Simulation summary

Q: What does RPBE ΔSCF on r2SCAN+rVV10 geometries give for an O atom (bonded to C; one of 4 alike) of intact adsorbed W(CO)6 on clean (110)-oriented NiAl surface (surface coverage 1.08 nm⁻²) (remark: its lab check passed, but had no case like this; at best metastable, as a reacted form is lower)?
A: The O 1s XPS peak position on a Fermi-referenced binding-energy scale calibrated with one measured line is 532.57 eV.